In<sub>4</sub>AlAs<sub>4</sub>Sb (space group I-4m2), neutral antisite In on the As sublattice (InAs) (next to 4 In), 30-atom cell, chemical potentials of the pure elements by DFT-HSE06 (remark: doubtful: it includes the strain energy of another functional's geometry) -> formation enthalpy 2.7 eV